Task: estimate the LAK ΔSCF on r2SCAN geometries result for a Zn atom (neighbours O at 1.93, 1.97, 2.07 and 2.13 Å; nearest metal Ga at 2.91 Å) in a-InGaZnO4 cooled at a rate of 3 × 10¹² K/s (melt-quench model no. 1, without defects) (remark: not checked against measurements; a learned potential made the glass).
Answer: core-level Zn 2p binding-energy shift (relative to its element's mean in the defect-free film) 0.33 eV